ordered Mg<sub>0.5</sub>Cd<sub>0.5</sub>Se<sub>0.25</sub>Te<sub>0.75</sub> [Amm2, no. 38] by r2SCANh -> energy at which optical absorption first reaches 10 per micrometre 3.432 eV, R at 589 nm 19.49 %, refractive index at a wavelength of 589 nm 2.581, extinction coefficient κ (λ = 589 nm) 0.001, refractive index at a wavelength of 193 nm 2.093, extinction coefficient κ (λ = 193 nm) 1.816
BGa<sub>3</sub>Al<sub>3</sub>Sb<sub>7</sub> [R3m, no. 160] by DFT-PBEsol -> average volume per atom 27.4 Å³/atom
Rb<sub>2</sub>TlBr<sub>3</sub> [Immm, no. 71] by PET-OMat-S (machine-learned potential) -> compression modulus 13 GPa
fcc Cu by DFT-PBEsol -> compression modulus 164 GPa [measured: bulk modulus = 140 GPa (cold-drawn)]
wurtzite CdSe [P63mc] by LDA (VWN) -> calculated band gap E<sub>g</sub> 0.32 eV [measured: band gap = 1.74 eV (α, 298 K)]
Mg<sub>2</sub>Cd<sub>5</sub>Te<sub>7</sub> [R3m, no. 160] by DFT-HSE06 -> cell parameter a 4.622 Å, c 79.09 Å, ρ 5.119 g/cc, average nearest-neighbor distance ⟨d<sub>NN</sub>⟩ 2.821 Å, minimum first-shell distance around Cd 2.835 Å, maximum first-shell Cd–neighbour separation r<sub>max</sub> 2.846 Å
D022 NbAl<sub>3</sub> [I4/mmm, no. 139], sheared by +1.5% between the [100] and [001] axes by rev-vdW-DF2 -> D(E) averaged from about 0.2 eV below to about 0.2 eV above E<sub>F</sub> 0.163 states/eV per atom, Fermi-surface average of v<sub>F</sub> 2.872 10⁵ m/s, energy difference ΔE with respect to the unstrained lattice 1.143 meV per atom, τ 1.524 GPa
ordered Hg<sub>0.5</sub>Zn<sub>0.5</sub>S<sub>0.5</sub>Se<sub>0.5</sub> [R3m, no. 160] by PET-OMAD-S (machine-learned potential) -> polycrystalline shear modulus in the Voigt-Reuss-Hill approximation 20.72 GPa, Hill Young's modulus E<sub>H</sub> 55.67 GPa, elastic tensor component C<sub>11</sub> 83.09 GPa, elastic tensor component C<sub>12</sub> 44.45 GPa, elastic tensor component C<sub>13</sub> 42.07 GPa, elastic tensor component C<sub>33</sub> 113.4 GPa
VMo<sub>8</sub> [I4/mmm, no. 139] by BEEF-vdW -> calculated band gap E<sub>g</sub> 0.00 eV
VCuSn2 [P4/mmm] by N12 (remark: not the ground state; doubtful) -> elastic tensor component C<sub>13</sub> 94.29 GPa, elastic tensor component C<sub>33</sub> 160.2 GPa, elastic tensor component C<sub>44</sub> 21.66 GPa, ν<sub>VRH</sub> 0.406, v<sub>L</sub> (polycrystal) 4.011 km/s, aggregate shear-wave velocity V<sub>S</sub> 1.598 km/s
In<sub>4</sub>BN<sub>2</sub>As<sub>3</sub> [R3m, no. 160] by PET-OMAD-S (machine-learned potential) -> compression modulus 78 GPa
KSc<sub>2</sub>NbO<sub>6</sub> [R3, no. 146] by DFT-PBEsol -> average volume per atom 12.7 Å³/atom